First-principles data

Calculations on a film of CrB on diamond(110) with DFT-r2SCAN yield an interface energy of 4.56 J/m².